Computed values

formula	space group	case	functional	remark	result
non-crystalline InGaZnO₄	-	O atom (neighbours Ga at 2.03 Å (which has 5 O), Zn at 2.06 Å (4 O), In at 2.09 Å (5 O), In at 2.32 Å (6 O); 2.78 Å from the defect) at an O vacancy holding one H (charge +1; as H on metal; the missing O was bonded to 1 In, 1 Ga and 2 Zn; nearest metals Ga at 1.9 Å, In at 2.3 Å, Zn at 2.6 Å, Zn at 3.1 Å and In at 3.6 Å)	HSE06 ΔSCF on r²SCAN geometries	not checked against measurements; a learned potential made the glass; includes a lasting rearrangement of the glass; without the cell's charged background, about 0.2 eV higher per unit of positive charge	ΔE_B(O 1s) with respect to the pristine-film O average 0.09 eV
intermediate in the aqueous cleavage of the B-O bond of [B(OH)F2-OSiH3]⁻ (a cluster model of borosilicate glass) by F⁻	-	3 further explicit waters, etchant at 1 mol/L, dissociative path; at this point: with the bond broken and nothing in its place	ωB97M-V/SMD//B3LYP-D4	continuum solvation is poor at so high a charge	IAO charge on the central B atom 1.12 e; intrinsic atomic orbital (IAO) charge of the departing oxygen -1.11 e
hydrogenated a-SiCN containing 39 atom % H (Si₃₆N₂₂C₂₈H₅₄ supercell)	-	reaction Si-H + HF → Si-F + H2 of one molecule with one Si-H bond, at one 1.5 Å bond picked for a low product, with the attacked Si bonded to 1 H, 2 N and 1 C, and the leaving H to 1 Si	PBE0-D3(BJ) on r²SCAN+rVV10 geometries	barely checked against measurements; the glass is a bond-switching model; probably about 0.2 eV too low, to judge by coupled cluster on molecules	E_TS (vs. free gas + empty glass) 1.13 eV; E_a (from the molecule's lowest state next to the bond) 1.49 eV
bulk solid La₂O₃	P-3m1	etch reaction 1/2 La2O3(s) + 3 Hhfac(g) → La(hfac)3(g) + 1.5 H2O(g)	rev-vdW-DF2//r²SCAN+rVV10	only r2SCAN+rVV10 has a lab check's verdict	overall reaction energy per atom removed -0.78 eV
gas-phase reaction GeMe3(NEtMe) → GeMe3(NHMe) + C2H4	-	-	transition-state theory on CCSD(T)//PBE0-D3(BJ)	not checked against measurements	log10[k∞(200 °C)/s⁻¹] -15.5; log10[k∞(300 °C)/s⁻¹] -10.5; log10[k∞(400 °C)/s⁻¹] -7.0
gaseous Ga(tBu)	-	name: (tert-butyl)gallium	B2GP-PLYP-D3(BJ)//ωB97X-D3(BJ)	-	ionisation energy (vertical) 7.13 eV
monoclinic ZrO₂	-	Fᵢ center, net spin 2 μB at charge +1 and 1 μB at charge 0, in a metastable form at charge 0	HISS + one-dimensional multiphonon theory with HSE06 coupling	the same atoms are lower as another defect; the host also self-traps holes; from an extrapolated curve; near or past the s-wave limit, so it only shows fast capture; such values missed their lab check badly, and real capture can be far faster	direct NMP hole capture cross section, 300 K, charge state 0 2.3e-14 cm²
a-In–Ga–Zn–O with cation ratio In:Ga:Zn = 4:2:3	-	O atom (bonded to 3 In and 1 Ga; 3.83 Å from the defect) at an O vacancy holding two H (charge +2; as one H on metal and a hydroxyl; the missing O was bonded to 4 In; nearest metals In at 2.1 Å, In at 2.3 Å, In at 2.6 Å, In at 2.6 Å and In at 3.3 Å)	HSE06 on r²SCAN geometries	such values missed their lab check; a learned potential made the glass	C_Q (e²qQ/h) of ¹⁷O -2.45 MHz
Ti(OEt)4 adsorbed on bare C54-TiSi2(001)	-	coverage 0.64 per nm², intact	r²SCAN+rVV10	not checked against measurements; the thin slab distorts; counts from the monomer, though the vapour can be largely dimers; the surface is metastable, as it has a lower form	adsorbate binding energy E_b (more negative = stronger binding) -3.97 eV
surface reaction SiHCl₃_ads → SiHCl₂_ads + Cl_ads on single-crystal Ni(111)	-	-	rev-vdW-DF2	it probably has a faster way to split; the saddle is mainly another motion than the bond's breaking	Si–Cl distance in the transition state, breaking bond 2.10 Å; ν‡ (magnitude of the imaginary frequency, fixed slab) 138 1/cm; total net Bader charge of the adsorbed species in the TS geometry -0.09 e; zero-point energy correction to the forward activation energy -0.02 eV
Ge in place of one Ir atom 0.8 Å below the Si-terminated IrSi(011) surface	-	axes b < a < c, Ge relaxes off the site	BEEF-vdW on rescaled rev-vdW-DF2 geometries	the same calculation in rev-vdW-DF2 missed its lab check on pure metals; metastable, as the impurity lies lower away from the site; reference state: a whole plane shifted sideways, so it may depend on the slab's size	impurity segregation energy, E(this site) − E(same site type 3.5 Å deep) -1.13 eV
hydroxylated HfO₂ (monoclinic) (-111), 2.3 terminal + 2.3 bridging OH/nm^2	-	reaction O-HfCl3* + OH → O-HfCl2(OH)* + Cl (ligand's substitution by a radical; following O-H* + HfCl4 → O-HfCl3* + HCl; the grafted Hf is bonded to two O and one OH of the surface), 1.31 nm² cell	r²SCAN+rVV10	-	d(Hf-O) of the new bond, product 2.08 Å
wz-AlN with a cation-site La concentration of 33.3%	-	(0001) film at +2% biaxial strain, one quasi-random Al32La16N48 cell	HSE06 on r²SCAN+rVV10 geometries	this method missed its lab check	computed band gap E_g (counting any defect levels) 2.84 eV
wet-etch step in which aqueous HF₂⁻ cleaves GeH₃-H at the Ge-H bond	-	3 further explicit waters, etchant at 1 mol/L, direct path with no adduct	ωB97M-V/C-PCM//B3LYP-D4	this method missed its lab check; the change with temperature is unreliable; ωB97M-V's barriers for Ge and SiGe are far above those from measured etch rates	log10 of the per-bond transition state theory rate in s⁻¹ at 80 °C in 1 M etchant -7.9
SiH₃CH₃(ads) → CH₃(ads) + SiH₃(ads) on NiSi₂(111) with Si termination	-	-	harmonic transition-state theory on RPBE//rev-vdW-DF2	the reactant is unbound in this method, so this means little	log10(k_f/s⁻¹) at 200 °C -7.4; log10(k_f/s⁻¹) at 300 °C -4.1; log10(k_f/s⁻¹) at 400 °C -1.8
surface reaction CH₃NH₂(a) → CH₃NH(a) + H(a) on the N termination of ε-TaN(10-11)	-	-	harmonic transition-state theory on rev-vdW-DF2	this method missed its lab check on barriers	log10(k_f/s⁻¹) at 200 °C 5.8; log10(k_f/s⁻¹) at 300 °C 7.0; log10(k_f/s⁻¹) at 400 °C 7.9; base-10 logarithm of the per-site reverse rate constant in s⁻¹ at 300 °C and unit coverages -3.2; base-10 logarithm of the reactive sticking coefficient at 300 °C 0.0